- KTlHgF6 in P-6, #174: r2SCAN magnetization M 0.00 μB per atom
- Ta4C3Sb2 in P-3m1, #164: r²SCAN+rVV10 heat of formation -0.51 eV/atom
- ScSn2 in I41/amd, #141: r2SCAN mass per unit volume 6.64 g/cc, energy above the lowest-energy combination of other phases -10 meV/atom, atomization energy per atom 3.99 eV/atom, density of states at the Fermi energy 0.47 per eV per atom
- CaGeF6 in R-3, #148: r2SCAN heat of formation -3.30 eV/atom
- LiFe3O6 in P-31m, #162: r²SCAN+U (remark: the magnetic order is undecided) max. atomic moment 3.99 Bohr magnetons, magnetization 0.00 T, FM stabilisation energy against the most favourable competing order -37 meV per magnetic atom
- Ba5Bi2O9Cl2 in R-3m, #166: r2SCAN volume per atom 22.1 Å^3/atom
- double perovskite Sr2MgOsO6: HSE06 heat of formation -2.24 eV/atom
- Na2Li2Cr3F12 in P42/n, #86: r²SCAN+U volume per atom 11.2 Å^3/atom
- rhombohedral double perovskite Ba2LaIrO6: r2SCAN heat of formation -2.53 eV/atom
- CoI2 in I-43m, #217: r²SCAN+U calculated smallest direct gap 2.51 eV
- UReOs in Cmcm, #63, spin-unpolarized: r2SCAN mass per unit volume 19.28 g/cc, atomization energy per atom 7.08 eV/atom, density of states at the Fermi energy 1.723 per eV per atom
- LuAcCl6 in P312, #149: r²SCAN+rVV10 heat of formation -2.67 eV/atom